Q: What does LAK on r²SCAN geometries give for an O atom (bonded to 1 In, 1 Ga and 2 Zn; 2.68 Å from the defect) at an O vacancy (charge +2; the missing O was bonded to 1 In, 1 Ga and 1 Zn; nearest metals In at 2.2 Å, Ga at 2.3 Å, Zn at 2.4 Å, Zn at 3.2 Å and Zn at 3.3 Å) in amorphous In-Ga-Zn oxide (In:Ga:Zn = 1:1:2) (remark: such values missed their lab check; a learned potential made the glass)?
A: The oxygen-17 quadrupolar coupling C_Q is -2.38 MHz.

Q: What does TASK give for oxygen interstitial close to the SiO2/Si3N4 interface (amorphous Si3N4 layer, 1.4 Å away from interface 2, bonded to 2 silicon atom(s) when the charge is +2 and 2 when it is -2) (remark: one site in one model; includes a wider rearrangement of the stack; its depth differs with its charge; the same calculation in HSE06 missed its lab check)?
A: The effective correlation energy U_eff at charge state 0 is 0.10 eV.